Computed values

crystal  symmetry  method  result
Ba2Au3Ga  Pmm2  DFT (r2SCAN)  average volume per atom 28.2 Å³ per atom
Sc4CBr4Cl  C2/m  r2SCAN+rVV10  ε′(633 nm) 4.5; ε″(633 nm) 6.7
Nb3N2  R-3c, no. 167  DFT (r2SCAN)  imaginary part of the interband dielectric function at 3 eV 16; imaginary part of the interband dielectric function at 5 eV 9.3
PdCu2Au3In3  P-62m, no. 189  DFT (r2SCAN)  color coordinate L* 84; CIELAB a* 10; CIELAB b* (+ yellow, − blue) 3; CIELAB chroma C* 10